DFT results

| formula | space group | system | theory | remark | result | observed |
|---|---|---|---|---|---|---|
| Al2O3 | Pbcn | Zn substituting for Al, 1 in 16 | DD-r2SCANH | - | theoretical width of the largest electronic gap close to E_F 6.675 eV; theoretical ε(lowest unoccupied) − ε(highest occupied) 2.013 eV; total magnetization of the cell 1 μ_B; max. atomic spin moment m_s 0.371 μ_B | undoped Al2O3 (α, R-3c): band gap = 8.7 eV (single crystal) |
| BiGeNaTe3 | P3m1, no. 156 | - | OFR2 | - | m_e* 0.19 m_0 | - |
| OZr3 | P6_322, no. 182 | substitutional F impurity at the O site, on 1 of 6 sublattice sites | HSE | - | electronic DOS in a window of about ±0.4 eV centered on the Fermi energy 0.463 states/eV per atom | - |
| CaZrO3 (calcium zirconate) | R-3, no. 148 | (0001) surface, 10.1 Å thick layer | HSE12s | - | electron affinity 0.60 eV | - |
| Zn2SeMoO7 | P21 | As substituting for O (site 6 of 7), 1 in 28 | r²SCAN | - | total magnetization of the cell 1 μ_B; max. atomic spin moment m_s 0.389 μ_B | - |
| BaGe2Ru2 (010) surface | Fddd, no. 70 | 10.5 Å thick layer | GAM | - | vacuum work function 3.68 eV | - |
| BiGa2Sr5 | Fmmm, no. 69 | substitutional Si impurity at the Ga site, on 1 of 8 sublattice sites | GGA-PBEsol | - | a-axis lattice constant 11.91 Å; b-axis lattice constant 11.90 Å; c lattice constant 15.49 Å; d_avg (doped site to nearest atom) 2.657 Å; relative change in mean atomic volume -0.697 % | - |
| antiperovskite OSnSr3 | - | - | GGA-PBEsol | - | bulk elastic modulus 49 GPa | - |
| O16SeSr2TeV4 | C2/m, no. 12 | - | PET-OMat-S (machine-learned potential) | - | volume 15.9 Å3/atom | - |
| GaIn5N5Sb | P3m1, no. 156 | neutral N monovacancy (site 2 of 5), 36 atoms per supercell | HSE | - | electronic DOS in a window of about ±0.4 eV centered on the Fermi energy 0.116 states/eV per atom | - |
| NbV2C2 | R-3m | (11-20) surface, 10.5 Å film | HSE | - | theoretical band-gap energy 0.00 eV | - |
| GdBiO4 | P21/c | (001) surface, 11.6 Å film | r²SCAN | - | γ_surf 1.18 J/m2 | - |
| Heusler AlCo2Ti | Fm-3m, no. 225 | substitutional Zr impurity at the Ti site, on 1 of 8 sublattice sites | GGA-PBEsol | - | electronic DOS in a window of about ±0.4 eV centered on the Fermi energy 0.581 states/eV per atom; spin polarization around the Fermi energy 37.28 %; total magnetization of the cell 7.713 μ_B; max. atomic spin moment m_s 0.577 μ_B | - |
| Pb3Se2SnTe2 | R3m, no. 160 | substitutional Sb impurity at the Te site (next to 6 Pb), on 1 of 8 sublattice sites | r²SCAN | - | a-axis lattice constant 4.439 Å; c lattice constant 44.02 Å; average distance from the impurity site to the 6 nearest atoms 3.146 Å; relative change in mean atomic volume -0.578 % | - |
| ordered Ba0.75Ca0.25 | P4/mmm, no. 123 | - | GGA-PBEsol | - | theoretical band-gap energy 0.00 eV | - |
| 1T-VSe2 | P-3m1 | Sb substituting for Se, 1 in 18 | PET-OMat-S (machine-learned potential) | doubtful: it includes the strain energy of another functional's geometry | substitution energy 1.35 eV | - |
| Co3CuAl4 | P4/mmm | neutral Co vacancy (site 2 of 2), 32-atom cell | LAK | - | electronic DOS in a window of about ±0.4 eV centered on the Fermi energy 0.366 states/eV per atom | - |
| Ir2RhNiAl4 | P4mm | neutral Al vacancy (next to 6 Al, 4 Ir and 4 Ni), 32-atom cell, from the pure elements | r²SCAN | - | defect formation energy 2.33 eV | - |
| HfMn4V | F-43m, no. 216 | - | vdW-DF2 | - | electronic DOS in a window of about ±0.4 eV centered on the Fermi energy 1.444 states/eV per atom; spin polarization around the Fermi energy 5.63 %; max. atomic spin moment m_s 0.501 μ_B | - |
| GaPtSc | Pnma, no. 62 | substitutional Ta impurity at the Sc site, on 1 of 8 sublattice sites | r²SCAN | - | a-axis lattice constant 6.265 Å; b-axis lattice constant 4.332 Å; c lattice constant 7.523 Å; average distance from the impurity site to the 14 nearest atoms 2.962 Å; relative change in mean atomic volume -1.554 % | - |
| ordered W0.5Mo0.5Te1.5Se0.5 | - | 2D slab | r²SCAN | - | average nearest-neighbor distance 2.634 Å; thickness d from the bottommost to the topmost atom 3.665 Å; a-axis lattice constant 3.496 Å; b-axis lattice constant 6.057 Å; average distance between Te and its 3 nearest neighbours 2.723 Å | - |
| Al4P2AsSb | P3m1 | - | GGA-PBEsol | - | E_form -0.37 eV atom⁻¹ | - |
| Ge4La3Pt4 | Immm, no. 71 | - | WC | - | electronic DOS in a window of about ±0.4 eV centered on the Fermi energy 0.660 states/eV per atom | - |
| BaMgAl3 | I-4m2 | Li substituting for Mg, 1 in 9 | GGA-PBEsol | - | electronic DOS in a window of about ±0.4 eV centered on the Fermi energy 0.399 states/eV per atom | - |